Calculated properties

With DFT-PBEsol, we obtain for γ-Ge3N4 (Fd-3m) (-1.5% uniaxial deformation along [001]) an energy relative to the unstrained cell of 2.207 meV/atom and a uniaxial stress, positive in tension of -4.350 GPa.